Simulation summary

a-InGaO (In:Ga = 1:1), Ga atom (bonded to 4 O; 3.84 Å from the defect) at interstitial H (charge +1; as a hydroxyl; nearest metals In at 2.5 Å, Ga at 2.7 Å, In at 2.7 Å, In at 2.8 Å and Ga at 2.9 Å) by r2SCAN meta-GGA (remark: not checked against measurements; a learned potential made the glass; without the cell's charged background, about 0.2 eV higher per unit of positive charge; with the core hole its sign may differ) -> initial-state Ga 1s binding-energy shift (relative to its element's mean in the defect-free film) -0.18 eV, initial-state Ga 1s binding-energy shift (relative to the same atom without the defect) 0.13 eV
In-Ga-Zn oxide (amorphous, 1:3:6 metal atomic ratio), Ga atom (bonded to 4 O; 3.40 Å from the defect) at an O vacancy holding one H (charge -1; as H on metal; the missing O was bonded to 2 Ga and 2 Zn; nearest metals Zn at 1.8 Å, Zn at 2.2 Å, Ga at 2.7 Å, Ga at 3.1 Å and Ga at 3.4 Å) by r2SCAN meta-GGA (remark: not checked against measurements; a learned potential made the glass; it may ionize in a larger cell; metals trap two of the electrons, and in HSE06 such forms are almost never as stable as charge +1; without the cell's charged background, about 0.2 eV higher per unit of positive charge; with the core hole its sign may differ) -> initial-state Ga 1s binding-energy shift (relative to its element's mean in the defect-free film) 0.08 eV, initial-state Ga 1s binding-energy shift (relative to the same atom without the defect) -0.09 eV
a-InGaO (In:Ga = 1:5), Ga atom (bonded to 4 O; 3.73 Å from the defect) at interstitial H (charge +1; as a hydroxyl; nearest metals Ga at 2.4 Å, Ga at 2.5 Å, Ga at 2.7 Å, Ga at 2.7 Å and In at 3.5 Å) by r2SCAN meta-GGA (remark: not checked against measurements; a learned potential made the glass; includes a lasting rearrangement of the glass; without the cell's charged background, about 0.2 eV higher per unit of positive charge; with the core hole its sign may differ) -> initial-state Ga 1s binding-energy shift (relative to its element's mean in the defect-free film) 0.38 eV, initial-state Ga 1s binding-energy shift (relative to the same atom without the defect) -0.10 eV
amorphous In-Ga-Zn oxide (In:Ga:Zn = 1:4:1), Ga atom (bonded to 4 O; to 5 O without the defect; 2.40 Å from the defect) at an O vacancy (charge 0; the missing O was bonded to 3 Ga and 1 Zn; nearest metals Ga at 1.4 Å, Ga at 1.8 Å, Ga at 2.4 Å, Zn at 2.5 Å and Ga at 3.7 Å) by r2SCAN meta-GGA (remark: not checked against measurements; a learned potential made the glass; with the core hole its sign may differ) -> initial-state Ga 1s binding-energy shift (relative to its element's mean in the defect-free film) 0.06 eV, initial-state Ga 1s binding-energy shift (relative to the same atom without the defect) 0.10 eV
a-GaZnO (Ga:Zn = 5:1), Ga atom (bonded to 5 O; 3.70 Å from the defect) at interstitial H (charge -1; as H on metal; nearest metals Ga at 1.5 Å, Zn at 2.0 Å, Ga at 3.0 Å, Ga at 3.3 Å and Ga at 3.3 Å) by r2SCAN meta-GGA (remark: not checked against measurements; a learned potential made the glass; usually not the lowest form at this charge; includes a lasting rearrangement of the glass; without the cell's charged background, about 0.2 eV higher per unit of positive charge; with the core hole its sign may differ) -> initial-state Ga 1s binding-energy shift (relative to its element's mean in the defect-free film) 0.07 eV, initial-state Ga 1s binding-energy shift (relative to the same atom without the defect) 0.12 eV
a-GaZnO (Ga:Zn = 1:5), Ga atom (with a share of the trapped electrons; neighbours O at 1.88, 1.90 and 1.91 Å; nearest metal Ga at 2.55 Å; 1.47 Å from the defect) at an O vacancy (charge 0; the missing O was bonded to 2 Ga and 1 Zn; nearest metals Ga at 1.5 Å, Ga at 1.5 Å, Zn at 2.1 Å, Zn at 3.0 Å and Zn at 3.4 Å) by r2SCAN meta-GGA (remark: not checked against measurements; a learned potential made the glass; with the core hole its sign may differ) -> initial-state Ga 1s binding-energy shift (relative to its element's mean in the defect-free film) 0.45 eV, initial-state Ga 1s binding-energy shift (relative to the same atom without the defect) 0.28 eV
a-GaZnO (Ga:Zn = 2:1), Ga atom (bonded to 4 O; 2.42 Å from the defect) at an O vacancy (charge +2; the missing O was bonded to 2 Ga and 1 Zn; nearest metals Ga at 2.3 Å, Zn at 2.3 Å, Ga at 2.4 Å, Ga at 3.1 Å and Ga at 3.4 Å) by r2SCAN meta-GGA (remark: not checked against measurements; a learned potential made the glass; without the cell's charged background, about 0.2 eV higher per unit of positive charge; with the core hole its sign may differ) -> initial-state Ga 1s binding-energy shift (relative to its element's mean in the defect-free film) 0.48 eV, initial-state Ga 1s binding-energy shift (relative to the same atom without the defect) 0.52 eV
a-GaZnO (Ga:Zn = 1:1), Ga atom (bonded to 4 O; 2.06 Å from the defect) at an O vacancy (charge 0; the missing O was bonded to 3 Ga; nearest metals Ga at 1.5 Å, Ga at 1.9 Å, Ga at 2.1 Å, Zn at 3.2 Å and Zn at 3.6 Å) by r2SCAN meta-GGA (remark: not checked against measurements; a learned potential made the glass; includes a lasting rearrangement of the glass; with the core hole its sign may differ) -> initial-state Ga 1s binding-energy shift (relative to its element's mean in the defect-free film) 0.26 eV, initial-state Ga 1s binding-energy shift (relative to the same atom without the defect) -0.27 eV